First-principles data

compound, symmetry, system, method, average displacement of first-nearest-neighbor atoms away from the defect site [Å], max. displacement of host atoms [Å]
Cs2I4Te, I4/mmm, "V_Cs[0] center, 28-atom cell", r2SCAN, 0.019, 0.066
BaZrSiO5, C2/c, "neutral Zr vacancy, 32-atom cell", r2SCAN, 0.035, 0.805
ordered TiTa0.5Nb0.5C2, I4/mmm, "V_Ti[0] center, 32-atom cell", r2SCAN, 0.067, 0.072
Ag4BaMg2, I4/mmm, "V_Ba[0] center, 28-atom cell", r2SCAN, -0.077, 0.217
BiO6Ru3, R3, "V_O[0] center (4-fold site), 30-atom cell", r2SCAN, -0.202, 0.571
Y5Ga2Sn, Fmmm, "neutral Sn vacancy, 32-atom cell", r2SCAN, 0.037, 0.093
ordered In0.625Ga0.375Se0.5S0.5, P1, "V_Se[0] center (site 4 of 4), 32-atom cell", r²SCAN+D3(BJ), -0.179, 0.446
Al3Sc12Zr, P4/mmm, "V_Sc[0] center (site 3 of 5), 32-atom cell", r2SCAN, -0.075, 0.152